First-principles data

* Ti$_{4}$Al [Imma], (100) facet, 4.4 Å slab: PBEsol density of states within about 0.2 eV of the Fermi level 1.978 states/eV per atom
* Pd3Au4 [Immm], (010) surface, 5.9 Å film: PBEsol density of states within about 0.2 eV of the Fermi level 0.824 states/eV per atom
* CaPdAuGa2, (100) film, about 8 Å thick (on the ordered crystal's own axes), with Ag for the outermost Au: HSEsol density of states within about 0.2 eV of the Fermi level 0.506 states/eV per atom
* NiAs-type cobaltous sulfide, (10$\bar{1}$0) facet, 11.4 Å slab: HSE06 density of states within about 0.2 eV of the Fermi level 0.224 states/eV per atom
* La$_{3}$NiSn [P6$_{3}$/mmc], (10$\bar{1}$0) facet, 6.4 Å slab: PBEsol (remark: doubtful) density of states within about 0.2 eV of the Fermi level 1.040 states/eV per atom
* ZrPtGe [P6$_{3}$mc]: r2SCAN density of states within about 0.2 eV of the Fermi level 0.237 states/eV per atom
* ScRu2Ga2 [P4/mbm], (100) surface, 7.0 Å film: PBEsol density of states within about 0.2 eV of the Fermi level 0.672 states/eV per atom
* ordered Hf$_{0.8}$Zr$_{0.2}$C [I4/mmm], (110) facet, 6.9 Å slab: r2SCAN density of states within about 0.2 eV of the Fermi level 0.142 states/eV per atom
* La$_{2}$Cu$_{3}$Ga$_{6}$ [P$\bar{6}$2m], (10$\bar{1}$0) facet, 6.6 Å slab: HSE06 density of states within about 0.2 eV of the Fermi level 0.610 states/eV per atom
* Nb$_{2}$MoNi [P4/mmm]: MS-PBEl density of states within about 0.2 eV of the Fermi level 0.947 states/eV per atom, mean Fermi velocity 3.240 10⁵ m/s
* ScTiNi [P$\bar{6}$2m], (10$\bar{1}$0) facet, 9.1 Å slab: HSE06 density of states within about 0.2 eV of the Fermi level 0.676 states/eV per atom
* CaPdGa$_{2}$Ge [I4mm], (100) facet, 4.1 Å slab: PBEsol+SOC (remark: doubtful) density of states within about 0.2 eV of the Fermi level 0.486 states/eV per atom
* Zr$_{2}$Co$_{2}$Cu [P4/mbm], (100) facet, 13.2 Å slab: PBEsol density of states within about 0.2 eV of the Fermi level 1.034 states/eV per atom
* NiPt [P3m1], (11$\bar{2}$0) facet, 5.3 Å slab: PBEsol density of states within about 0.2 eV of the Fermi level 1.915 states/eV per atom, spin polarisation near the Fermi level -59.11 %, largest spin moment on one atom 0.929 μB
* Ti$_{4}$MoNi [P4/mmm]: WC density of states within about 0.2 eV of the Fermi level 1.432 states/eV per atom
* Cu$_{5}$GaAl$_{2}$ [I4/mmm], (100) facet, 6.3 Å slab: r2SCAN (remark: doubtful) density of states within about 0.2 eV of the Fermi level 0.333 states/eV per atom
* BaPdGa, (110) slab, slab thickness of about 10 Å, indexed in the ordered cell, Ba atoms nearest the surface replaced with La: HSE06 density of states within about 0.2 eV of the Fermi level 0.531 states/eV per atom
* NbMoN [P4/nmm]: optB88-vdW density of states within about 0.2 eV of the Fermi level 0.313 states/eV per atom
* UIrSn [P$\bar{6}$2m]: PBEsol+SOC density of states within about 0.2 eV of the Fermi level 1.674 states/eV per atom, largest spin moment on one atom 1.667 μB, largest orbital moment on one atom, in size 2.010 μB
* AuBi$_{2}$F$_{12}$ [P$\bar{1}$], nanosheet, 2 ML: r2SCAN+D3(BJ) (remark: doubtful: the cells may differ in a second way, such as a distortion that only some of them made, so their differences needn't come from the stated change) density of states within about 0.2 eV of the Fermi level 0.225 states/eV per atom
* Mo8Ru [I4/mmm]: r2SCAN+SOC density of states within about 0.2 eV of the Fermi level 0.876 states/eV per atom
* SnGe$_{4}$C [Cm]: PBEsol density of states within about 0.2 eV of the Fermi level 0.110 states/eV per atom, shear modulus (Hill average) 49.37 GPa, Young's modulus (Hill average) 122.5 GPa, Poisson's ratio (Hill average) 0.241, Vickers hardness (empirical estimate) 7.455 GPa, longitudinal speed of sound in a polycrystal 5.005 km/s
* Mg$_{8}$Pd$_{2}$Sn$_{3}$ [Cmmm], (100) facet, 8.7 Å slab: HSE06 (remark: doubtful) density of states within about 0.2 eV of the Fermi level 0.309 states/eV per atom
* dinickel silicide [P4/nmm], (100) facet, 11.9 Å slab: HSE06 density of states within about 0.2 eV of the Fermi level 0.209 states/eV per atom
* In$_{3}$Se$_{2}$S$_{2}$ [C2/m], (110) facet, 3.7 Å slab: HSE06 density of states within about 0.2 eV of the Fermi level 0.613 states/eV per atom
* LaCoBN [P4/nmm], (100) facet, 12.9 Å slab: LDA density of states within about 0.2 eV of the Fermi level 0.306 states/eV per atom
* Ca$_{3}$Ga$_{2}$Ge$_{2}$ [Immm]: GAM density of states within about 0.2 eV of the Fermi level 0.343 states/eV per atom
* Zr$_{2}$BN [Cmcm], (001) facet, 9.5 Å slab: BEEF-vdW density of states within about 0.2 eV of the Fermi level 0.439 states/eV per atom
* RhPt8Pd2 [C2/m], (100) surface, 13.6 Å film: LDA density of states within about 0.2 eV of the Fermi level 1.845 states/eV per atom
* monoclinic V6C5 [C2/m], (110) surface, 12.5 Å film: vdW-DF2 density of states within about 0.2 eV of the Fermi level 0.625 states/eV per atom
* CaTiIr2Ge [I-4m2]: HSE12s density of states within about 0.2 eV of the Fermi level 0.488 states/eV per atom
* Sr$_{5}$MgIn$_{4}$ [P4/mmm]: PBEsol density of states within about 0.2 eV of the Fermi level 0.578 states/eV per atom, shear modulus (Hill average) 15.85 GPa, Young's modulus (Hill average) 40.23 GPa, elastic constant C11 36.32 GPa, elastic constant C12 25.05 GPa, elastic constant C13 25.11 GPa